Computed values

crystal, symmetry, case, functional, electronic density of states near the Fermi level (within about 0.4 eV) [states/eV per atom]
TaNbW2, Fm-3m, "neutral W-on-Ta antisite, 32-atom cell", r2SCAN+SOC, 0.716